Compound; Space group; Theory; B0 [GPa]
NaPd5; P6/mmm; DFT (r2SCAN); 117
δ-LiV2O5; Cmcm; DFT (r2SCAN); 78